Simulation summary

crystal  case  theory  remark  Bader charge on the reacting Hf atom in the transition state [e]  Bader charge on the reacting O atom in the transition state [e]  Bader charge on the reacting H atom in the transition state [e]  Bader charge on the reacting Zr atom in the transition state [e]  Bader charge on the reacting Cl atom in the transition state [e]
(1̄11) surface of monoclinic HfO₂, hydroxylated with 2.3 terminal and 2.3 bridging OH per nm²  reaction O-H* + O-ZrCl3* → (O)2ZrCl2* + HCl (later ligand exchange; following O-H* + ZrCl4 → O-ZrCl3* + HCl; the grafted Zr is bonded to two O and one OH of the surface), 1.31 nm² cell  r2SCAN+rVV10  charges from the smooth valence density  2.61  -1.32  0.41  2.46  -0.42